acid hydrolysis of the Si–N bond in the silicon nitride cluster model Si(OH)3-NH2 by H3O⁺ in aqueous solution, associative pathway, 6 additional explicit waters, etchant concentration 1 mol/L
functional: ωB97M-V/SMD//B3LYP-D4
remark: this method missed its lab check
ΔE_elec of the reactant complex vs. separated reactants: -90.3 kJ/mol
Eel(TS1, Si-O formation) − Eel(separated reactants): -69.0 kJ/mol
ΔE_elec of the first intermediate (adduct) vs. separated reactants: -96.1 kJ/mol
electronic energy of TS2 (H transfer) relative to the separated reactants: -87.6 kJ/mol
electronic energy of the second intermediate (adduct) relative to the isolated reactants: -93.6 kJ/mol
electronic energy ΔE of the third TS (rupture of the Si–N bond) measured from the isolated reactants: -67.7 kJ/mol

(101) surface of α-cristobalite SiO2 with 4.9 Q³ silanols/nm², band of the O-H stretch of weakly hydrogen-bonded OH bonded to Si (one mode per cell) at the reacting site after the step O-HfCl3* + N2H4 → O-HfCl2(NHNH2)* + HCl (earlier: HfCl4 binds at O-H and loses Cl as HCl), cell area 1.6 nm²
functional: rev-vdW-DF2
remark: the product may have lower forms
mean bond length ⟨r⟩ of the stretching bonds: 0.976 Å

the gas-phase dissociation HfCl4(NH3) → HfCl4 + NH3
functional: ωB97M-V//ωB97X-D3(BJ)
remark: not checked against measurements
bond strength (BDE, 0 K): 0.98 eV

4H-SiC(0001), with one OH on each top Si atom, after replacing 12.2 OH per nm² by F, removal of one surface atom as CF4(g), 0.98 nm² cell
functional: RPBE//r²SCAN+rVV10
remark: not checked against measurements; a rebuilt layer, which a real surface needn't reach; an upper bound; on the hexagonally stacked one of this polytype's two terraces; the starting surface has a lower form
ΔE_rem (minimum over sites found, any ligands supplied by the surface): 12.87 eV

amorphous Si36N22C28H54 (SiCN:H, [H] = 39 at.%), reaction Si-CH3 + H2S → Si-SH + CH4 of one molecule with one Si-CH3 bond, for one typical 1.87 Å bond joining the target Si (neighbors: 1 H, 3 C) to the leaving C (neighbors: 3 H, 1 Si, angles to this bond 105°, 113° and 114°)
functional: r²SCAN+rVV10
remark: the glass is a bond-switching model
zero-point energy correction to the pre-reaction complex energy (relative to the free gas and the empty glass): 0.08 eV
zero-point energy correction to the energy of reaction (from the gas-phase molecule and the empty glass, with the by-product released as free gas): 0.07 eV

AbA/CaC/AbA/BaB-stacked 4-layer WS2, stacking order: bottom → top, anions: uppercase
functional: HSE06 on r²SCAN+rVV10 geometries
remark: not checked against measurements
calculated bandgap energy: 1.7 eV

elementary step AlH3* + CuCl* → AlH3Cl* + Cu* on Al-terminated θ-CuAl2(001)
functional: rev-vdW-DF2
remark: this method missed its lab check; the saddle is only one stage's, and another may be higher; DFT didn't follow the whole path
barrier height from the separately adsorbed reactants: 0.41 eV

atomic H adsorbed on Ru(0001) precovered with 3.9 O per nm², 1.02 nm² cell
functional: optB88-vdW//rev-vdW-DF2
remark: the same calculation in rev-vdW-DF2 missed its lab check on clean surfaces
formation energy referenced to gas-phase H2: -0.28 eV
change in E_ads with respect to the pristine surface (positive = less strongly bound): 0.27 eV

Pt(111) with 3.7 F/nm² on the terrace, etch step *PtF2 + *F → PtF3(g) (the Pt is an adatom, and takes F from the terrace), 1.07 nm² surface cell
functional: r²SCAN+rVV10
remark: not checked against measurements; its electronic state is in doubt
activation barrier: 0.83 eV
backward barrier from the adsorbed product state: 1.05 eV

dissociation of adsorbed I2 to 2 adsorbed I atoms on the Si termination of IrSi(011) (cell with b < a < c)
functional: r²SCAN+rVV10//rev-vdW-DF2
remark: not checked against measurements
energy of reaction with all species adsorbed separately: -1.94 eV

otherwise H-covered Ge(110), band of the bend of GeH bonded to three Ge (4 modes per cell) at the reacting site after the step GeH4(g) → GeH3* + H* (at two bonded surface atoms (bare Ge and bare Ge)), 1.4 nm² cell
functional: rev-vdW-DF2
remark: not checked against measurements; the product may have lower forms
infrared intensity I⊥ (per cell, field perpendicular to the surface plane): 3.1 km/mol

an isolated pair of neutral Cr and La atoms, lowest electronic state found
functional: scalar-relativistic r²SCAN
HOMO energy at 1.3 Å: -3.16 eV
HOMO energy at 1.4 Å: -2.61 eV
HOMO energy at 1.5 Å: -2.26 eV
HOMO energy at 1.6 Å: -2.03 eV
HOMO energy at 1.8 Å: -3.04 eV
HOMO energy at 2 Å: -3.42 eV

Ir (Fm-3m), under a constant hydrostatic pressure of 4 GPa, in tension along [100], other stresses relaxed, stress and strain counted from the hydrostatic state
functional: DFT (r2SCAN)
relative change in volume ΔV/V0 under 1% tensile strain: 0.4 %
relative change in volume ΔV/V0 under 2.5% tensile strain: 1.1 %
relative change in volume ΔV/V0 under 5% tensile strain: 2.4 %
relative change in volume ΔV/V0 under 7.5% tensile strain: 3.7 %
relative change in volume ΔV/V0 under 10% tensile strain: 5.0 %

layered hexagonal phase of Al0.75Sc0.25N with a lanthanum cation fraction of 16.7%, constrained to stay flat, wz (0001) in-plane lattice, ε∥ = +1%, 1 SQS, Al28Sc12La8N48
functional: DFT-PBEsol
remark: not checked against measurements
energy relative to the wurtzite film: 226.5 meV per formula unit

the gas-phase dissociative electron attachment e⁻ + Al(CF3)Cl → AlCl⁻ + CF3
functional: ωB97M-V//ωB97X-D3(BJ)
remark: not checked against measurements
thermodynamic threshold (T = 0 K): 1.17 eV

substitutional defect H_Te in an unsupported 2H-MoTe2 sheet one monolayer thick
functional: hybrid DFT (HSE06)
remark: such sites, shapes and spins missed their lab check
overall spin moment when the charge is +1: 0.0 μB
nearest-neighbour H–Mo distance in charge state +1: 2.05 Å
net atomic charge of H from Bader analysis, charge state +1: -0.45 e
overall spin moment when the charge is 0: 1 μB
nearest-neighbour H–Mo distance in charge state 0: 1.90 Å
net atomic charge of H from Bader analysis, charge state 0: -0.42 e

electron-attachment-induced fragmentation of vapor-phase SnH2(OH)2 into SnH(OH)2⁻ and neutral H
functional: ωB97M-V//ωB97X-D3(BJ)
remark: not checked against measurements
thermodynamic threshold (T = 0 K): 0.69 eV

monoclinic HfO2 (P21/c), interstitial Ti, charge -1, spin 1/2, about C1 symmetry, nucleus: Hf with 7 O at 2.10 to 2.30 Å and 1 Ti at 2.51 Å, 2.51 Å from the atom with the most spin
functional: r²SCAN on HSE06 geometries
remark: hardly checked against measurements for such a metal; the orbital term is left out, and may be large; the isotropic part lacks core polarization
¹⁷⁷Hf isotropic hyperfine parameter a_iso: -4.71 MHz
¹⁷⁷Hf anisotropic hyperfine parameter b (A∥ = a + 2b): 2.90 MHz

Si2H6* → 2 SiH3* on N(CH3)2-precovered Mo(110) (4.5 N(CH3)2/nm²), surface cell area 1.12 nm²
functional: optB88-vdW//rev-vdW-DF2
remark: the same calculation in rev-vdW-DF2 missed its lab check on clean surfaces' barriers; only an estimate, as no saddle converged
transition-state level on the energy profile, with the gas-phase reactant as zero: 0.56 eV

wurtzite AlN doped with 33.3% In on the cation sites, (0001) film, in-plane biaxial strain +1%, a single quasi-random Al32In16N48 configuration
functional: DFT (LDA)
remark: not checked against measurements
static dielectric constant perpendicular to c at fixed strain: 9.61
κ33 (static, fixed strain): 11.00

zinc blende GeSi, B_i, atomically ordered alloy, net magnetization 0 μB/cell (q = +1), 1 μB/cell (q = 0), metastable structure at q = 0
functional: DFT (r2SCAN)
remark: one charge is never the lowest (negative U)
mass-weighted displacement ΔQ between charge states +1 and 0: 1.86 amu^½ Å
peak atomic displacement for the +1/0 charge-state pair: 0.23 Å

the gas-phase dissociation AlCl(OEt) → Al(OEt) + Cl
functional: CCSD(T)//ωB97X-D3(BJ)
remark: not checked against measurements
bond strength (BDE, 0 K): 2.94 eV

a-InGaZnO4 (6.9 OH/nm²), surface O atom (bonded to Ga, and to Si of the adsorbate; 0.5 Å above the adsorbate-free surface's top heavy atom) beside the adsorbed product of the step O-Si(SiCl3)Cl2* + H2O → O-Si(SiCl3)Cl(OH)* + HCl (earlier: Si2Cl6 binds at O-H and loses Cl as HCl; SiCl3 = trichlorosilyl), at a coverage of 0.86/nm²
functional: r²SCAN on r²SCAN+rVV10 geometries
remark: one small patch, and a learned potential made the glass; the surface is metastable, as it has a lower form; the product may have lower forms
Bader effective charge of oxygen in the ground state: -1.47 e
Bader charge on O in the core-hole state, including the charge of the hole: -0.84 e

YAl2Si2 (P-3m1), r2SCAN structure
functional: LAK + Boltzmann transport with a constant relaxation time
remark: the same calculation in r2SCAN missed its lab check on Hall coefficients for a constant mean free path; so anisotropic that a polycrystal's value can lie far from the mean
ordinary Hall coefficient R0 at 295 K in a weak field parallel to a (negative for electron-like carriers): -0.877 ×10⁻¹⁰ m³/C
ordinary part of the weak-field Hall coefficient at 295 K for H//c (RH < 0 if electron-like): -2.20 ×10⁻¹⁰ m³/C
ordinary Hall effect (OHE) coefficient averaged over orientations at 295 K (weak field, negative for electrons): -1.32 ×10⁻¹⁰ m³/C